DFT results

1. BaYF5 [C2/c], Eu substituting for Y, 1 in 4: EV93 total magnetic moment per cell 6.018 Bohr magnetons, highest spin moment of any atom 5.906 Bohr magnetons
2. RaB2SnO6 [R-3, No. 148], neutral Sn-site vacancy (V_Sn), 40 atoms/cell: HLE16 total magnetic moment per cell 4.001 Bohr magnetons, highest spin moment of any atom 0.485 Bohr magnetons
3. Cs2U2O7 (caesium diuranate) [C2/m, No. 12], Ba atom occupying a Cs lattice site (Ba_Cs), 25% Ba substitution: PBEsol total magnetic moment per cell 1 Bohr magnetons, highest spin moment of any atom 0.224 Bohr magnetons
4. CuP2O4H4 [P2_1/c, No. 14], Si atom occupying a P lattice site (Si_P), 25% Si substitution: PBEsol+D3(BJ)+U total magnetic moment per cell 1 Bohr magnetons, highest spin moment of any atom 0.723 Bohr magnetons
5. SbVO4 [I4_1md, No. 109], neutral Sb-site vacancy (v_Sb), 24 atoms/cell: PBEsol+U total magnetic moment per cell 3 Bohr magnetons, highest spin moment of any atom 1.097 Bohr magnetons
6. AuPS2, neutral P-site vacancy (V_P) in a sheet, 32 atoms/cell: LDA total magnetic moment per cell 0.918 Bohr magnetons, highest spin moment of any atom 0.161 Bohr magnetons
7. FrRb3Te2 [P-4m2, No. 115], I atom occupying a Te lattice site (I_Te), 1 out of 8: PBEsol (remark: doubtful) total magnetic moment per cell 0.250 Bohr magnetons, highest spin moment of any atom 0.009 Bohr magnetons
8. Rb2GeAs2 [Ibam, No. 72], neutral Rb-site vacancy (V_Rb), 30 atoms/cell: PBEsol (remark: doubtful) total magnetic moment per cell 0.283 Bohr magnetons, highest spin moment of any atom 0.028 Bohr magnetons